formula	symmetry	experiment	method	remark	result
perovskite SrHfS3	Pnma, no. 62	-	HSE	-	computed minimum vertical gap between the valence and conduction bands 2.32 eV
ZnCl2	Fd-3m	-	HSE	-	computed minimum vertical gap between the valence and conduction bands 5.76 eV
CaHfF6	P-31c	-	HSE	-	computed minimum vertical gap between the valence and conduction bands 9.49 eV; crystallographic density Dx 3.79 g/cm3; energy relative to competing phases 19 meV per atom
TlDySe2	R-3m	-	HSE	4f levels left out	computed minimum vertical gap between the valence and conduction bands 2.54 eV
Pb2Te2O7	Ima2, no. 46	-	r²SCANh	-	computed minimum vertical gap between the valence and conduction bands 2.46 eV; computed electronic band gap Eg with SOC included 2.40 eV; crystallographic density Dx 7.75 g/cm3; energy relative to competing phases 132 meV per atom
Rb2Ba4S5	P-3m1	-	HSE	-	computed minimum vertical gap between the valence and conduction bands 3.50 eV
Cu2Mn4Te5	C2, no. 5	-	r²SCAN	-	computed minimum vertical gap between the valence and conduction bands 1.46 eV
Li4SiS4	P4_2/nmc, no. 137	-	HSE	-	computed minimum vertical gap between the valence and conduction bands 4.92 eV
Pa3Ir3Sb4	I-43d, no. 220	-	HSE	-	computed minimum vertical gap between the valence and conduction bands 1.21 eV
NaBeF3	Pm-3m, no. 221	-	PBE0	-	computed minimum vertical gap between the valence and conduction bands 11.54 eV; crystallographic density Dx 3.39 g/cm3
PbReO4F	P2_1, no. 4	-	HSE	-	computed minimum vertical gap between the valence and conduction bands 4.86 eV
Rb2KFeF5	Imm2	-	r²SCAN+U	-	computed minimum vertical gap between the valence and conduction bands 1.93 eV
RbVCl3	P6_3/mmc, no. 194	-	r²SCAN	-	computed minimum vertical gap between the valence and conduction bands 2.65 eV
K2HgBr4	Fd-3m, no. 227	-	r²SCAN	-	computed minimum vertical gap between the valence and conduction bands 2.67 eV
AgBiSeCl2	Cmcm, no. 63	-	HSE	-	computed minimum vertical gap between the valence and conduction bands 1.96 eV
ordered CsAlTe0.5Se1.5	C2/c, no. 15	-	HSEsol	-	computed minimum vertical gap between the valence and conduction bands 2.77 eV; computed electronic band gap Eg with SOC included 2.72 eV; crystallographic density Dx 4.33 g/cm3; energy relative to competing phases 31 meV per atom
SrMn2O4	P2_1/m, no. 11	-	r²SCAN	-	computed minimum vertical gap between the valence and conduction bands 1.88 eV
YCu3Se3	R-3, no. 148	YCu3Se3 (trigonal, P-3): band gap 0.88 eV (thermal gap from conductivity), density 5.8 g/cm³ (X-ray)	HSE	-	computed minimum vertical gap between the valence and conduction bands 2.06 eV; crystallographic density Dx 6.09 g/cm3; energy relative to competing phases -27 meV per atom
Al2CO	P-6m2, no. 187	-	r²SCAN	-	computed minimum vertical gap between the valence and conduction bands 2.46 eV
ordered Ba0.5Sr0.5SiO3	C2/c, no. 15	-	r²SCAN	-	computed minimum vertical gap between the valence and conduction bands 4.82 eV
SrMoF6	Fm-3m, no. 225	-	HSE	-	computed minimum vertical gap between the valence and conduction bands 2.29 eV
Mg2SnP2Te	P3, no. 143	-	r²SCANh	-	computed minimum vertical gap between the valence and conduction bands 1.39 eV; crystallographic density Dx 3.60 g/cm3; energy relative to competing phases 78 meV per atom
KSr2SbI2	P-3m1, no. 164	-	HSE	-	computed minimum vertical gap between the valence and conduction bands 2.00 eV
Na3AgCrO5	P2_1/m, no. 11	-	r²SCAN+U	-	computed minimum vertical gap between the valence and conduction bands 1.03 eV